First-principles data

## InHfNbO6 (P-31c)
r2SCAN shifted to the HSE06 gap results
absorption threshold for vertical transitions at α = 1 μm⁻¹: 4.78 eV
calculated offset of the absorption onset above the band gap: 0.53 eV
absorption threshold for vertical transitions at α = 10 μm⁻¹: 5.11 eV
direct absorption coefficient at 589 nm: 0.00 per μm
theoretical maximum power conversion efficiency of a 0.5 μm thick solar cell from direct absorption: 0.0 %

## Sr2BiPuO6 (C2/m)
r2SCAN+U results
calculated smallest valence-to-conduction band separation at the same k-point: 1.59 eV
calculated electronic band gap Eg with SOC included: 1.48 eV

## Ba2Pd3AuSn4 (P-4m2)
DFT (r2SCAN) results
CIELAB lightness L*: 82
CIE 1976 a* coordinate: -4
CIE b*: 20
C* (CIELAB color): 20

## Na2CdUSe4 (P2/m)
r2SCAN+rVV10 results
magnetic moment on the uranium atom: 2.00 Bohr magnetons

## Mg2CrN3 (Cmc21)
hybrid DFT (HSE06) results
calculated band gap: 1.72 eV

## Zr4NiAg (P4/mcc)
DFT (r2SCAN) results
worst-axis resistivity scaling figure of merit ρ0 × λ: 22.5 ×10⁻¹⁶ Ω m²

## RhGa2Ge (Cmcm)
DFT (r2SCAN) results
real part of the relative permittivity at 633 nm: -1.4
ε″(633 nm): 29

## Ca2OsH6 (Fm-3m)
DFT (r2SCAN) results
shear modulus G: 45.0 GPa
Young's modulus (Y): 109 GPa
ν: 0.21
mass density: 4.89 g/cm^3
bulk modulus B: 63.3 GPa
universal anisotropy index A^U: 0.06